Relaxed structures from a DFT study of Mn on In's site at the P core of the 90° Shockley partial in InP (F-43m)

They can include metastable forms and reference structures, such as a clean host or a free molecule. Learned potentials proposed many of the starting structures, and made any amorphous part.

The defect in the dipole's cell (In287MnP288, charge -1, net moment 5 μB), relaxed in r2SCAN:
576
Lattice="20.4103 -20.5032 0.021 22.9027 20.5032 -0.0398 0 0 16.707" pbc="T T T"
P 11.417 -10.666 0.021
P 21.138 -7.262 0.002
P 28.306 -7.264 0.002
In 8.95 -6.367 0.015
In 23.548 -6.397 0.001
In 30.705 -6.418 0.026
P 30.785 -3.86 0.016
P 37.683 -3.926 0.004
P 8.851 -3.811 0.014
P 23.697 -3.837 -0.004
In 3.96 -2.979 0.006
In 18.932 -2.985 -0.003
In 26.106 -2.956 -0.006
P 19.368 -0.451 -0.009
In 1.101 0.426 0.003
In 8.183 0.406 0.034
P 36.87 2.943 0.002
P 22.077 2.99 -0.011
In 17.379 3.901 -0.005
In 24.497 3.862 -0.011
P 17.442 6.445 0.005
P 24.603 6.419 -0.006
P 31.887 6.35 0.037
In 34.305 7.25 -0.004
In 19.834 7.283 -0.004
In 27.027 7.261 0.001
P 12.647 9.792 -0.012
P 19.841 9.834 0.004
P 27.055 9.825 -0.006
In 15.038 10.634 0.034
In 22.237 10.694 -0.009
In 29.476 10.681 0.008
P 29.44 13.246 -0.015
P 22.181 13.252 -0.015
In 17.384 14.032 -0.002
In 24.585 14.104 -0.021
In 19.627 17.497 -0.03
P 3.528 -0.441 0.066
P 14.999 13.181 0.094
In 14.547 0.593 0.195
In 31.899 3.761 0.151
In 33.175 -3.016 0.3
P 33.86 -0.555 0.967
In 12.056 0.595 1.461
P 35.971 -0.623 1.732
P 12.753 -3.718 1.928
In 12.672 -6.297 2.029
P 30.191 -0.51 2.017
In 25.4 0.441 1.993
In 40.835 0.446 2.042
P 11.426 3.038 2.012
In 6.754 3.896 2.031
In 13.788 3.942 2.046
In 9.065 7.282 2.029
In 23.218 17.512 2.049
P 22.833 20.058 2.046
P 17.619 -17.506 2.088
In 20.029 -16.649 2.094
P 19.911 -14.094 2.092
P 27.082 -14.061 2.066
In 15.027 -13.265 2.097
In 22.317 -13.241 2.09
P 15.038 -10.684 2.092
P 22.286 -10.684 2.087
P 29.448 -10.68 2.077
In 31.858 -9.893 2.089
In 10.216 -9.764 2.115
In 17.463 -9.822 2.094
In 24.685 -9.82 2.088
P 31.841 -7.358 2.096
P 17.518 -7.255 2.099
P 24.723 -7.266 2.086
P 10.231 -7.176 2.102
In 19.945 -6.403 2.092
In 27.124 -6.417 2.085
P 27.232 -3.864 2.075
P 5.22 -3.816 2.106
P 20.101 -3.842 2.097
In 36.488 -3.129 2.102
In 22.527 -2.966 2.08
In 29.621 -3 2.093
In 7.644 -2.914 2.14
In 15.281 -2.926 2.058
P 15.909 -0.44 2.116
P 22.952 -0.427 2.058
In 4.779 0.43 2.13
In 18.283 0.426 2.107
P 4.39 2.977 2.07
P 18.51 2.983 2.083
P 25.718 2.991 2.061
In 35.489 3.719 2.079
In 28.181 3.815 2.071
In 20.904 3.853 2.083
P 35.513 6.322 2.066
P 21.007 6.411 2.086
P 28.25 6.388 2.081
P 13.841 6.476 2.081
In 30.688 7.23 2.131
In 16.245 7.265 2.093
In 23.409 7.279 2.084
P 16.243 9.81 2.116
P 23.437 9.839 2.082
P 30.708 9.817 2.095
In 18.634 10.665 2.094
In 25.849 10.696 2.081
P 18.581 13.216 2.095
P 25.811 13.259 2.071
In 20.966 14.088 2.076
In 28.228 14.126 2.076
P 20.831 16.644 2.058
In 34.215 -6.513 2.225
P 33.061 2.776 2.224
P 7.234 -0.376 2.252
P 34.14 -3.981 2.416
Mn 32.373 0.412 2.697
P 12.32 -0.419 3.853
In 28.886 0.408 3.995
In 37.046 0.425 3.968
In 11.643 -2.883 4.088
P 26.475 -0.438 4.121
P 39.545 -0.433 4.056
P 14.925 2.973 4.12
P 36.838 2.974 4.137
P 7.875 3.104 4.141
In 39.273 3.834 4.127
In 10.266 3.939 4.11
P 10.256 6.481 4.119
P 24.434 16.648 4.142
In 19.625 17.533 4.131
P 21.225 -17.519 4.18
In 23.625 -16.661 4.182
P 16.274 -14.106 4.178
P 23.506 -14.106 4.178
In 25.901 -13.25 4.172
In 18.693 -13.249 4.178
P 11.421 -10.681 4.194
P 18.677 -10.687 4.177
P 25.855 -10.699 4.174
In 28.252 -9.868 4.169
In 13.833 -9.768 4.171
In 21.09 -9.831 4.176
P 21.142 -7.272 4.174
P 28.251 -7.328 4.175
P 13.861 -7.182 4.151
In 30.662 -6.574 4.189
In 16.311 -6.364 4.182
In 23.547 -6.4 4.171
In 9.03 -6.237 4.193
P 30.638 -4.057 4.163
P 37.692 -3.899 4.199
P 16.433 -3.801 4.189
P 23.691 -3.845 4.166
P 9.064 -3.63 4.199
In 3.935 -2.99 4.184
In 18.901 -2.964 4.178
In 26.099 -2.979 4.157
P 3.533 -0.448 4.174
P 19.367 -0.433 4.235
In 1.127 0.432 4.151
In 14.718 0.401 4.193
In 21.799 0.436 4.176
P 29.374 2.938 4.176
P 22.093 2.988 4.165
In 17.314 3.832 4.163
In 24.514 3.853 4.152
P 31.888 6.322 4.233
P 17.409 6.391 4.18
P 24.62 6.418 4.164
In 19.805 7.25 4.173
In 34.307 7.23 4.157
In 12.653 7.29 4.168
In 27.043 7.275 4.164
P 12.64 9.828 4.175
P 19.827 9.806 4.177
P 27.082 9.847 4.164
In 15.047 10.622 4.211
In 22.222 10.677 4.17
In 29.505 10.729 4.174
P 22.172 13.235 4.163
P 29.509 13.313 4.158
In 17.386 14.051 4.187
In 24.574 14.093 4.157
In 31.891 3.719 4.276
P 15.019 13.16 4.262
In 8.358 0.586 4.381
In 32.906 -3.054 4.491
P 32.222 -0.578 5.083
In 10.845 0.588 5.65
P 30.162 -0.634 5.956
P 36.117 -0.499 6.134
In 40.805 0.432 6.142
In 29.583 -3.123 6.241
In 25.381 0.455 6.234
P 11.431 3.037 6.174
In 20.895 3.84 6.248
In 28.148 3.842 6.232
In 13.822 3.858 6.222
P 13.835 6.414 6.239
In 9.066 7.277 6.22
P 25.801 13.241 6.243
In 20.966 14.096 6.247
In 28.216 14.103 6.24
P 20.826 16.655 6.222
In 23.214 17.523 6.226
P 22.84 20.073 6.193
P 17.595 -17.517 6.258
In 20.012 -16.663 6.265
P 19.901 -14.104 6.269
P 27.081 -14.067 6.274
In 22.309 -13.252 6.268
In 15.066 -13.226 6.266
P 15.052 -10.657 6.255
P 22.277 -10.693 6.267
P 29.449 -10.68 6.261
In 31.853 -9.873 6.288
In 10.217 -9.769 6.279
In 17.478 -9.815 6.263
In 24.676 -9.829 6.259
P 17.53 -7.255 6.256
P 24.706 -7.276 6.263
P 31.842 -7.335 6.299
P 10.231 -7.181 6.278
In 19.955 -6.403 6.261
In 27.109 -6.447 6.264
In 12.671 -6.3 6.263
P 27.188 -3.897 6.261
P 5.199 -3.846 6.263
P 20.109 -3.847 6.255
P 12.742 -3.715 6.269
In 22.534 -2.975 6.256
In 36.494 -3.044 6.272
In 7.611 -2.921 6.264
In 15.249 -2.912 6.3
P 6.989 -0.433 6.315
P 22.967 -0.438 6.259
In 4.62 0.424 6.296
In 18.125 0.432 6.308
P 4.38 2.982 6.257
P 18.487 2.978 6.255
P 25.701 3.002 6.251
In 35.63 3.831 6.273
In 6.755 3.886 6.257
P 21.002 6.401 6.258
P 28.24 6.407 6.26
P 35.555 6.398 6.25
In 16.229 7.248 6.27
In 30.675 7.249 6.292
In 23.407 7.265 6.25
P 16.239 9.797 6.296
P 23.434 9.826 6.255
P 30.704 9.829 6.266
In 18.632 10.65 6.265
In 25.847 10.68 6.251
P 18.588 13.201 6.265
In 34.231 -6.515 6.365
P 15.662 -0.375 6.417
P 33.22 2.926 6.425
P 34.176 -3.975 6.473
In 33.811 0.429 6.803
P 10.573 -0.436 8.028
In 29.142 0.422 8.182
In 37.349 0.404 8.165
In 25.893 -13.202 8.346
P 25.872 -10.653 8.349
In 28.277 -9.818 8.346
P 13.894 -7.23 8.327
In 16.335 -6.395 8.349
P 37.685 -3.928 8.35
P 16.486 -3.841 8.345
P 23.696 -3.837 8.35
In 18.932 -2.985 8.35
In 26.105 -2.958 8.343
In 11.27 -2.904 8.26
P 19.371 -0.451 8.344
P 39.739 -0.453 8.28
P 26.646 -0.432 8.262
In 21.778 0.44 8.326
P 36.877 2.937 8.346
P 7.932 2.981 8.323
P 22.078 2.99 8.342
P 29.396 2.969 8.31
P 15.003 3.107 8.335
In 10.293 3.893 8.274
In 17.379 3.901 8.348
In 24.499 3.861 8.336
In 39.287 3.851 8.323
P 10.254 6.44 8.301
P 24.604 6.418 8.346
In 12.655 7.25 8.326
In 34.307 7.246 8.342
In 19.834 7.283 8.348
In 27.028 7.26 8.349
P 12.646 9.791 8.34
P 27.055 9.823 8.346
In 22.236 10.694 8.343
P 29.44 13.243 8.337
P 22.18 13.252 8.337
In 17.385 14.029 8.349
In 24.585 14.104 8.332
P 24.45 16.661 8.314
In 19.63 17.495 8.32
P 21.214 -17.522 8.356
In 23.612 -16.659 8.361
P 16.278 -14.091 8.36
P 23.509 -14.099 8.356
In 18.698 -13.239 8.36
P 11.417 -10.67 8.374
P 18.674 -10.677 8.357
In 13.842 -9.801 8.351
In 21.089 -9.823 8.355
P 21.137 -7.262 8.356
P 28.303 -7.265 8.355
In 8.95 -6.367 8.368
In 23.548 -6.397 8.353
In 30.703 -6.429 8.378
P 30.781 -3.866 8.366
P 8.85 -3.812 8.368
In 3.959 -2.979 8.359
P 3.527 -0.441 8.418
In 1.101 0.426 8.354
In 8.183 0.406 8.387
P 17.442 6.445 8.358
P 31.885 6.355 8.389
P 19.84 9.834 8.356
In 15.039 10.632 8.385
In 29.476 10.678 8.357
P 15 13.179 8.439
In 14.547 0.594 8.548
In 31.874 3.771 8.454
In 33.185 -3.086 8.639
P 33.93 -0.617 9.258
In 12.056 0.595 9.814
P 36.003 -0.629 10.097
P 12.753 -3.718 10.281
In 25.395 0.444 10.343
P 17.622 -17.506 10.442
In 20.031 -16.649 10.447
P 19.911 -14.094 10.445
P 27.082 -14.061 10.419
In 22.318 -13.241 10.444
P 15.035 -10.687 10.446
P 22.285 -10.684 10.441
P 29.448 -10.681 10.43
In 31.858 -9.898 10.442
In 17.462 -9.825 10.448
In 24.685 -9.82 10.442
P 31.843 -7.361 10.449
P 24.721 -7.266 10.44
In 19.944 -6.404 10.446
In 27.122 -6.419 10.439
In 12.672 -6.297 10.382
P 27.229 -3.862 10.43
In 22.526 -2.967 10.434
In 15.281 -2.927 10.411
P 30.05 -0.497 10.365
P 22.951 -0.427 10.412
In 40.84 0.447 10.393
P 4.389 2.976 10.423
P 11.426 3.038 10.365
P 18.511 2.984 10.436
P 25.715 2.992 10.416
In 35.539 3.715 10.433
In 28.174 3.818 10.424
In 6.753 3.895 10.384
In 13.788 3.942 10.4
In 20.905 3.853 10.436
P 35.506 6.316 10.421
P 21.008 6.411 10.439
P 28.247 6.388 10.434
P 13.841 6.476 10.435
In 9.064 7.281 10.382
In 16.245 7.266 10.447
In 23.41 7.278 10.437
P 23.437 9.839 10.435
P 30.707 9.818 10.448
In 18.633 10.664 10.447
In 25.849 10.695 10.434
P 18.58 13.216 10.448
P 25.81 13.258 10.424
In 20.966 14.087 10.429
In 28.227 14.125 10.428
P 20.831 16.643 10.411
In 23.219 17.51 10.402
P 22.836 20.057 10.399
In 15.027 -13.269 10.45
In 10.216 -9.765 10.468
P 17.517 -7.257 10.452
P 10.231 -7.177 10.455
P 5.219 -3.817 10.459
P 20.1 -3.843 10.45
In 36.509 -3.142 10.457
In 29.627 -3.037 10.451
In 7.643 -2.914 10.493
P 15.91 -0.44 10.469
In 4.778 0.429 10.484
In 18.284 0.426 10.459
In 30.682 7.234 10.482
P 16.242 9.811 10.469
In 34.223 -6.536 10.578
P 7.233 -0.376 10.605
P 33.031 2.882 10.603
P 34.161 -4.001 10.766
In 32.356 0.409 11.014
P 12.321 -0.418 12.206
In 11.643 -2.883 12.441
P 39.558 -0.437 12.411
In 28.839 0.424 12.405
In 37.072 0.424 12.351
P 21.226 -17.519 12.534
In 23.626 -16.661 12.536
P 16.274 -14.105 12.533
P 23.506 -14.107 12.532
In 25.901 -13.251 12.525
In 18.694 -13.248 12.532
P 11.421 -10.681 12.548
P 18.676 -10.687 12.53
P 25.854 -10.699 12.528
In 28.251 -9.87 12.523
In 13.833 -9.768 12.525
In 21.09 -9.831 12.53
P 21.141 -7.272 12.528
P 28.249 -7.329 12.529
P 13.861 -7.183 12.504
In 30.662 -6.588 12.544
In 16.311 -6.365 12.536
In 23.546 -6.401 12.526
In 9.03 -6.237 12.546
P 30.641 -4.067 12.525
P 16.432 -3.801 12.543
P 23.689 -3.846 12.521
In 3.935 -2.991 12.537
In 18.901 -2.964 12.532
In 26.096 -2.984 12.518
P 3.533 -0.448 12.528
P 26.449 -0.438 12.485
In 1.128 0.432 12.505
In 14.718 0.401 12.546
In 21.799 0.437 12.532
P 29.362 2.946 12.539
P 14.925 2.973 12.473
P 22.093 2.989 12.519
P 36.846 2.97 12.503
P 7.875 3.104 12.495
In 17.314 3.832 12.516
In 39.283 3.836 12.484
In 10.266 3.938 12.464
In 24.513 3.854 12.51
P 17.409 6.391 12.534
P 24.62 6.419 12.518
P 10.256 6.48 12.473
In 19.805 7.25 12.526
In 34.31 7.232 12.518
In 12.653 7.289 12.522
In 27.042 7.274 12.522
P 12.64 9.828 12.529
P 19.827 9.807 12.531
P 27.082 9.846 12.518
In 22.222 10.677 12.524
In 29.504 10.73 12.528
P 22.171 13.235 12.517
P 29.509 13.313 12.511
In 17.388 14.046 12.544
In 24.574 14.092 12.51
P 24.433 16.648 12.495
In 19.63 17.527 12.488
P 37.697 -3.903 12.561
P 9.064 -3.63 12.552
P 19.366 -0.433 12.588
P 31.88 6.347 12.595
In 15.048 10.619 12.567
P 15.021 13.157 12.624
In 8.358 0.585 12.734
In 31.859 3.764 12.696
In 32.928 -3.119 12.851
P 32.257 -0.632 13.491
In 10.845 0.588 14.004
P 30.179 -0.627 14.318
P 36.111 -0.501 14.493
In 40.808 0.432 14.503
P 11.431 3.037 14.528
P 22.842 20.073 14.547
P 17.596 -17.517 14.616
In 20.013 -16.663 14.62
P 19.901 -14.104 14.623
P 27.082 -14.067 14.627
In 22.31 -13.251 14.621
In 15.066 -13.226 14.622
P 15.052 -10.657 14.609
P 22.277 -10.692 14.621
P 29.449 -10.68 14.614
In 31.853 -9.874 14.643
In 10.217 -9.767 14.634
In 17.478 -9.815 14.617
In 24.677 -9.828 14.613
P 17.53 -7.255 14.61
P 24.708 -7.275 14.617
P 10.231 -7.179 14.631
In 19.954 -6.403 14.615
In 27.111 -6.446 14.621
In 12.671 -6.299 14.617
P 27.193 -3.894 14.617
P 5.199 -3.846 14.616
P 20.107 -3.848 14.608
P 12.741 -3.714 14.622
In 29.589 -3.121 14.603
In 22.532 -2.975 14.612
In 36.495 -3.044 14.634
In 7.611 -2.921 14.618
P 22.961 -0.437 14.617
In 25.373 0.458 14.608
P 4.38 2.982 14.611
P 18.487 2.978 14.608
P 25.698 3.003 14.609
In 20.894 3.84 14.603
In 28.146 3.842 14.613
In 35.629 3.833 14.637
In 6.755 3.886 14.61
In 13.822 3.857 14.576
P 13.835 6.414 14.593
P 21.002 6.401 14.612
P 28.238 6.407 14.618
P 35.554 6.399 14.608
In 16.23 7.248 14.624
In 9.066 7.277 14.574
In 23.407 7.265 14.605
P 23.434 9.827 14.609
P 30.702 9.837 14.623
In 18.632 10.65 14.62
In 25.847 10.68 14.606
P 18.588 13.201 14.622
P 25.801 13.241 14.596
In 20.967 14.095 14.603
In 28.216 14.104 14.594
P 20.827 16.654 14.581
In 23.216 17.522 14.581
P 31.843 -7.336 14.657
In 34.231 -6.515 14.728
In 15.249 -2.911 14.653
P 6.989 -0.433 14.668
In 4.62 0.424 14.65
In 18.124 0.432 14.661
In 30.67 7.259 14.664
P 16.239 9.797 14.653
P 15.662 -0.375 14.77
P 33.216 2.927 14.79
P 34.178 -3.975 14.858
In 33.829 0.442 15.229
P 10.573 -0.435 16.381
In 37.341 0.408 16.529
In 11.27 -2.903 16.613
P 39.733 -0.452 16.635
P 26.656 -0.433 16.619
In 29.167 0.409 16.612
In 10.293 3.893 16.628
P 21.215 -17.521 16.71
In 23.612 -16.659 16.715
P 16.279 -14.09 16.714
P 23.51 -14.099 16.71
In 18.698 -13.238 16.713
In 25.894 -13.201 16.7
P 18.675 -10.676 16.711
P 25.873 -10.652 16.703
In 13.842 -9.8 16.705
In 21.09 -9.822 16.709
In 28.278 -9.816 16.7
P 13.894 -7.229 16.68
In 16.335 -6.394 16.703
P 16.485 -3.841 16.698
In 21.774 0.441 16.684
P 7.932 2.982 16.676
P 29.41 2.963 16.671
P 15.003 3.107 16.688
In 39.28 3.851 16.679
P 10.254 6.441 16.655
In 12.656 7.25 16.68
P 24.451 16.661 16.668
